{"formula": "orthorhombic hafnium digermanide", "sg": "Cmcm, No. 63", "xc": "HSE06", "lowest zone-center optical phonon frequency (negative if imaginary) [1/cm]": 80.13}
{"formula": "VIr2Rh", "sg": "P4/mmm", "case": "-2% biaxial strain in the (110) plane", "xc": "r2SCAN", "lowest zone-center optical phonon frequency (negative if imaginary) [1/cm]": 111.8}
{"formula": "monoclinic Mg6Ga3Si2Ge", "sg": "C2, No. 5", "case": "biaxially strained by -2.4% in the (001) plane, cell otherwise fixed", "xc": "PET-OMAD-S (machine-learned potential)", "lowest zone-center optical phonon frequency (negative if imaginary) [1/cm]": 73.39}
{"formula": "monoclinic SnSeTe", "sg": "C2/m, No. 12", "case": "in the PtSeTe lattice", "xc": "PET-OMat-S (machine-learned potential)", "lowest zone-center optical phonon frequency (negative if imaginary) [1/cm]": 36.78}
{"formula": "monoclinic CoPdZn10", "sg": "C2/m, No. 12", "xc": "r2SCAN", "lowest zone-center optical phonon frequency (negative if imaginary) [1/cm]": 90.89}
{"formula": "tetragonal HfZrGe2O8", "sg": "I-4, No. 82", "xc": "PET-MAD-S 1.6 (machine-learned potential)", "lowest zone-center optical phonon frequency (negative if imaginary) [1/cm]": 150.7, "κ_l,avg (300 K) [W/m-K]": 10.29, "κ_L (⊥ c, 300 K) [W/m-K]": 11.94, "κ_L along the c axis at 300 K [W/m-K]": 7.007, "mean phonon thermal conductivity κ_ph at 300 K, excluding phonon-isotope scattering [W/m-K]": 10.42}
{"formula": "γ-gallium monoselenide", "sg": "R3m, No. 160", "case": "+2% [1-100] uniaxial strain", "xc": "r2SCAN+D3(BJ)", "lowest zone-center optical phonon frequency (negative if imaginary) [1/cm]": 58.87}
{"formula": "triclinic Pb2HgSeTe2", "sg": "P1, No. 1", "xc": "MACE-MPA-0 (machine-learned potential)", "lowest zone-center optical phonon frequency (negative if imaginary) [1/cm]": 24.50}
{"formula": "chalcopyrite silver indium ditelluride", "case": "+0.75% [110] uniaxial strain", "xc": "PBEsol", "lowest zone-center optical phonon frequency (negative if imaginary) [1/cm]": 30.61}
{"formula": "BaClBr", "sg": "Pnma", "xc": "r2SCAN", "lowest zone-center optical phonon frequency (negative if imaginary) [1/cm]": 18.37, "average ε_∞": 3.090, "directionally averaged long-wavelength refractive index": 1.758}
{"formula": "rhombohedral Li2CdSnBr6", "sg": "R3, No. 146", "case": "biaxially strained by +1.5% in the (10-10) plane", "xc": "MACE-MPA-0 (machine-learned potential)", "lowest zone-center optical phonon frequency (negative if imaginary) [1/cm]": 37.02}
{"formula": "hexagonal TiNbAl", "sg": "P6_3/mmc, No. 194", "case": "under +2.4% shear between [11-20] and [1-100]", "xc": "r2SCAN", "lowest zone-center optical phonon frequency (negative if imaginary) [1/cm]": 118.6}
{"formula": "orthorhombic SrCaZnAs2", "sg": "Cmc2_1, No. 36", "xc": "PET-OMAD-S (machine-learned potential)", "lowest zone-center optical phonon frequency (negative if imaginary) [1/cm]": 77.46}
{"formula": "tetragonal Mg3Sc4Al", "sg": "P4/mmm, No. 123", "xc": "PBEsol", "lowest zone-center optical phonon frequency (negative if imaginary) [1/cm]": 96.42, "phonon contribution to the basal-plane electrical resistivity at 300 K [micro-ohm cm]": 44.53, "phonon-limited electrical resistivity ρ_c at 300 K [micro-ohm cm]": 64.76, "λ_ep": 0.321, "mean free path l_e of conduction electrons at 300 K [nm]": 3.716}
{"formula": "monoclinic Ba2YZrO6", "sg": "C2/m, No. 12", "case": "biaxially strained by +1.2% in the (001) plane", "xc": "MACE-MPA-0 (machine-learned potential)", "lowest zone-center optical phonon frequency (negative if imaginary) [1/cm]": 21.91}
{"formula": "rhombohedral Ca3Al2Se6", "sg": "R3, No. 146", "xc": "PET-OMAD-S (machine-learned potential)", "lowest zone-center optical phonon frequency (negative if imaginary) [1/cm]": 40.11}
{"formula": "tetragonal NbTiSi", "sg": "I4/mmm, No. 139", "xc": "r2SCAN", "lowest zone-center optical phonon frequency (negative if imaginary) [1/cm]": 133.8}
{"formula": "trigonal InCdVBr6", "sg": "P312, No. 149", "xc": "r2SCAN", "lowest zone-center optical phonon frequency (negative if imaginary) [1/cm]": 25.51}
{"formula": "1T-HfSe2", "sg": "P-3m1", "xc": "rVV10", "lowest zone-center optical phonon frequency (negative if imaginary) [1/cm]": 86.29}
{"formula": "orthorhombic KSrI3", "sg": "Cmcm, No. 63", "case": "at a pressure of 4 GPa", "xc": "r2SCAN", "lowest zone-center optical phonon frequency (negative if imaginary) [1/cm]": 22.01, "average ε_∞": 3.574, "directionally averaged long-wavelength refractive index": 1.891}
{"formula": "monoclinic BaSrScSbO6", "sg": "Cm, No. 8", "xc": "PBEsol", "lowest zone-center optical phonon frequency (negative if imaginary) [1/cm]": 23.36, "average ε_∞": 4.450, "directionally averaged long-wavelength refractive index": 2.110}
{"formula": "rhombohedral Ga2TeS", "sg": "R3m, No. 160", "xc": "r2SCAN", "lowest zone-center optical phonon frequency (negative if imaginary) [1/cm]": 69.61}
{"formula": "SrMg2SnSi", "sg": "I4mm", "xc": "PBEsol", "lowest zone-center optical phonon frequency (negative if imaginary) [1/cm]": 72.70, "phonon contribution to the basal-plane electrical resistivity at 300 K [micro-ohm cm]": 47.72, "phonon-limited electrical resistivity ρ_c at 300 K [micro-ohm cm]": 44.32, "λ_ep": 0.398, "mean free path l_e of conduction electrons at 300 K [nm]": 6.801}
{"formula": "tetragonal KAlGeO4", "sg": "I-4, No. 82", "xc": "LDA", "lowest zone-center optical phonon frequency (negative if imaginary) [1/cm]": 116.2}
{"formula": "LiSc2NbO6", "sg": "R3", "case": "+3% biaxial strain in the (0001) plane", "xc": "PBEsol0+SOC", "lowest zone-center optical phonon frequency (negative if imaginary) [1/cm]": 154.9}
{"formula": "Sr2InSbO6", "sg": "C2/m", "xc": "PBEsol", "lowest zone-center optical phonon frequency (negative if imaginary) [1/cm]": 77.91, "average ε_∞": 4.380, "directionally averaged long-wavelength refractive index": 2.093}
{"formula": "orthorhombic Ga2PSb", "sg": "Pmn2_1, No. 31", "xc": "PBEsol", "lowest zone-center optical phonon frequency (negative if imaginary) [1/cm]": 32.02, "κ_l,avg (300 K) [W/m-K]": 18.09, "mean phonon thermal conductivity κ_ph at 300 K, excluding phonon-isotope scattering [W/m-K]": 18.55}
{"formula": "CaP4", "sg": "P21/c", "xc": "r2SCAN", "lowest zone-center optical phonon frequency (negative if imaginary) [1/cm]": 84.67, "κ_l,avg (300 K) [W/m-K]": 5.146, "mean phonon thermal conductivity κ_ph at 300 K, excluding phonon-isotope scattering [W/m-K]": 5.166}
{"formula": "orthorhombic TaPt", "sg": "Pmma, No. 51", "case": "+1% [001] uniaxial strain", "xc": "PBEsol", "lowest zone-center optical phonon frequency (negative if imaginary) [1/cm]": 67.22}
{"formula": "tetragonal HfBi2", "sg": "P4/nmm, No. 129", "xc": "PBEsol", "lowest zone-center optical phonon frequency (negative if imaginary) [1/cm]": 48.18}
{"formula": "tetragonal Mg5O2Te3", "sg": "I-4m2, No. 119", "xc": "HISS", "lowest zone-center optical phonon frequency (negative if imaginary) [1/cm]": 20.68}
{"formula": "rhombohedral Sc4PdNi2Cu", "sg": "R-3m, No. 166", "case": "biaxially strained by +1% in the (10-10) plane, cell otherwise fixed", "xc": "PBEsol", "lowest zone-center optical phonon frequency (negative if imaginary) [1/cm]": 71.15}